Computed values

With rev-vdW-DF2, we obtain for the reaction CH3OH* → CH3* + OH* on Ru(0001) precovered with 1.3 cod per nm² (1.59 nm² cell, cod: 1,5-cyclooctadiene) (remark: not checked against measurements) a reaction energy (each species adsorbed separately) of -0.72 eV.
Calculations on the reaction As-Se + HCl → As-Cl + H-Se of one molecule with one As-Se bond in amorphous As2Se3 (at one 2.43 Å bond picked for a low transition state and for a low product, with the attacked As bonded to 3 Se, and the leaving Se to 2 As at an angle of 88° to the bond) with rev-vdW-DF2 on r²SCAN+rVV10 geometries (remark: the same calculation in r2SCAN+rVV10 missed its lab check on reaction energies; a learned potential made the glass) yield a reaction energy (from the free gas and the empty glass, negative if favourable) of -0.32 eV.
With r²SCAN+rVV10, we obtain for the etch step *TiBr + *Br → TiBr2(g) (the Ti is an adatom, and takes Br from the terrace) on Ti(0001) + 0.8 Br nm⁻² (terrace) (1.19 nm² cell) (remark: not checked against measurements; r2SCAN+rVV10's magnetism here may be an artefact) a reaction energy (to the adsorbed product in its lowest form found) of 0.07 eV.
Calculations on the reaction SiF3N(CH3)2* → SiF2N(CH3)2* + F* on Si-terminated Mo5Si3(110) with optB88-vdW//rev-vdW-DF2 (remark: not checked against measurements) yield a reaction energy (each species adsorbed separately) of -0.56 eV.
With RPBE//r²SCAN+rVV10, we obtain for the reaction CH3* + H* → CH4(g) (recombinative desorption) at two bonded surface atoms (Al-CH3 and Sb-H) on otherwise clean (110)-oriented AlSb surface (1.61 nm² cell) (remark: not checked against measurements) a reaction energy (to the separated products) of -0.54 eV, a reaction energy (to the adsorbed products, before desorption) of -0.43 eV and a desorption energy of the gaseous product of -0.12 eV.
With optB88-vdW//rev-vdW-DF2, we obtain for the CH4* → CH3* + H* step on Al-terminated D0₂₃-ZrAl3(110) (remark: not checked against measurements) a reaction energy (each species adsorbed separately) of 0.11 eV.
With optB88-vdW//rev-vdW-DF2, we obtain for SiHCl3* → SiHCl2* + Cl* on I-precovered, Si-terminated TaSi2(10-12) (6.5 I/nm²) (1.53 nm² cell) (remark: not checked against measurements; the surface itself rearranges; an adsorbed state may be short-lived; the layer rearranges into a higher form than its reference, and a lower one may exist; the search may have missed a lower arrangement of the layer) a reaction energy (each species adsorbed separately) of 1.28 eV.
With rev-vdW-DF2, we obtain for the elementary step NH3* → NH2* + H* on CO-covered Mo(110) with 12.5 preadsorbed CO per nm² (1.12 nm² cell) (remark: not checked against measurements) a reaction energy (each species adsorbed separately) of -0.09 eV.
Calculations on the reaction Si3H8* → SiH3SiH2* + SiH3* on Ru/Si-terminated CsCl-type RuSi(110) precovered with 2.1 tmm per nm² (0.97 nm² cell, tmm: trimethylenemethane) with r²SCAN+rVV10//rev-vdW-DF2 (remark: not checked against measurements; an adsorbate has partly split; it may split as it lands; a bond is so stretched that an adsorbate may be little more than its pieces) yield a reaction energy (each species adsorbed separately) of -0.43 eV.
Calculations on the elementary step Si3H8(ads) + Cl(ads) → SiH3SiH2SiH2(ads) + HCl(ads) on NiSi(010) (Ni/Si termination, axes b < a < c) with rev-vdW-DF2 (remark: not checked against measurements; an adsorbate has partly split) yield a reaction energy (each species adsorbed separately) of 0.55 eV.
Calculations on SiBr2Cl(ads) → SiBr2(ads) + Cl(ads) on tetragonal MoSi2(110) (Mo/Si termination) with RPBE//rev-vdW-DF2 (remark: not checked against measurements) yield a reaction energy (each species adsorbed separately) of -0.18 eV.
Calculations on the etch step (*N)2(*NH)TiF + HCl(g) → (*N)2TiClF···*NH2 (HCl adding across the Ti-N back bond (to *NH); Ti in place of the reacting Si atom) on (0001) face of beta-Si3N4 carrying 6.0 NH2 and 6.0 NH groups per square nanometer (1.50 nm² cell) with HSE06-D3(BJ)//r²SCAN+rVV10 (remark: not checked against measurements) yield a reaction energy (from the separated reactants to the product) of -0.90 eV.
With ωB97M-V//r²SCAN+rVV10, we obtain for the reaction O-Co(C5H5)* + MeOH → O-Co(OMe)* + CpH (co-reactant's ligand exchange; following O-H* + CoCp2 → O-Co(C5H5)* + CpH; the grafted Co is bonded to one O and one OH of the surface) on low-cristobalite SiO2(101) with 4.9 single silanol groups per square nanometre (1.63 nm² cell) (remark: not checked against measurements; the reference surface isn't in its lowest form; the reference surface relaxed to a lower form) a reaction energy (from the separated reactants to the separated products) of 0.52 eV, a reaction energy (from the separated reactants to the adsorbed products, before desorption) of -0.39 eV and a desorption energy of the gaseous product of 0.91 eV.
With rev-vdW-DF2, we obtain for the dissociation of adsorbed CH2CF2 into adsorbed CHCF2 and H on Ir(100) (remark: not checked against measurements) a reaction energy (each species adsorbed separately) of -0.22 eV.
Calculations on the reaction Al(N(CH3)2)2F* → Al(N(CH3)2)F* + N(CH3)2* on Al/Ru-terminated RuAl(110) with rev-vdW-DF2 (remark: this method puts whole depositions too far uphill) yield a reaction energy (each species adsorbed separately) of 0.36 eV.
With RPBE//r²SCAN+rVV10, we obtain for the reaction O-H* + AlMe3 → O-AlMe2* + CH4 (first ligand exchange) on monoclinic HfO2(-111) with a hydroxylated surface: terminal OH 2.3 nm⁻², bridging OH 2.3 nm⁻², H2O 2.3 nm⁻² (1.31 nm² cell) (remark: not checked against measurements) a reaction energy (from the separated reactants to the separated products) of -2.31 eV, a reaction energy (from the separated reactants to the separated products, at the best site found) of -2.36 eV, a reaction energy (from the separated reactants to the adsorbed products, before desorption) of -2.16 eV and a desorption energy of the gaseous product of -0.15 eV.
Calculations on the etch step Cl2(g) → Cl (held as an anion, near the surface but with no covalent bond to it) + Cl (on the site's neighbour Si), with the surface's Si-Si parted, and Si-H formed (the first reaction of Cl2 near the Si-Si chain bond of (*Si)(*SiH)2SiH) on slab of Si(110) whose top-layer atoms are each capped with one H (1.25 nm² cell) with RPBE//r²SCAN+rVV10 (remark: not checked against measurements; the path was followed in a higher electronic state) yield a reaction energy (from the separated reactants to the product) of 0.40 eV.
Calculations on the reaction Si-CH3 + HBr → Si-Br + CH4 of one molecule with one Si-CH3 bond in organosilicate glass (SiCOH) with CH3/Si = 1/3 (Si30C10O55H30 model) (lowest found in a search over such bonds) with PBE0-D3(BJ) on r²SCAN+rVV10 geometries (remark: the same calculation in r2SCAN+rVV10 missed its lab check on reaction energies; the glass is a bond-switching model) yield a reaction energy (from the free gas and the empty glass, with the by-product removed to the gas, negative if favourable) of -0.99 eV.
Calculations on H2* → 2 H* on Al/Rh-terminated RhAl(110) with 6.9 Cl atoms per nm² preadsorbed (1.01 nm² cell) with RPBE//rev-vdW-DF2 (remark: not checked against measurements) yield a reaction energy (each species adsorbed separately) of -0.22 eV.
With rev-vdW-DF2//r²SCAN+rVV10, we obtain for the reaction H* + Br* → HBr(g) (recombinative desorption) at the two atoms of one dimer (Ge-H and Sn-Br) on otherwise H-covered Ge(001) with a (2×1) reconstruction (2.56 nm² cell) (remark: not checked against measurements) a reaction energy (to the separated products) of 1.74 eV, a reaction energy (to the adsorbed products, before desorption) of 1.50 eV and a desorption energy of the gaseous product of 0.24 eV.
With RPBE//rev-vdW-DF2, we obtain for the reaction TiI2* + H* → TiI* + HI* on the Si/Ti-terminated Ti5Si3(0001) surface (remark: this method puts whole depositions too far uphill; the program warned about an electronic state) a reaction energy (each species adsorbed separately) of 2.87 eV.
Calculations on the elementary step CH3Cl* → CH3* + Cl* on the Al/Cu-terminated θ-CuAl2(101) surface with RPBE//rev-vdW-DF2 (remark: not checked against measurements) yield a reaction energy (each species adsorbed separately) of -1.68 eV.
With RPBE//rev-vdW-DF2, we obtain for the reaction Zr(CH3O)(MeCp)(CH3)* → Zr(MeCp)(CH3)* + CH3O* on Si-terminated ZrSi2(021) (axes c < a < b) (remark: this method puts whole depositions too far uphill) a reaction energy (each species adsorbed separately) of -0.35 eV.
Calculations on the elementary step Al(CH3)3Cl(ads) + Cu(ads) → Al(CH3)2Cl(ads) + Cu(CH3)(ads) on η2-CuAl(001) (Al/Cu termination, axes b < c < a) with rev-vdW-DF2 (remark: this method puts whole depositions too far uphill) yield a reaction energy (each species adsorbed separately) of -0.80 eV.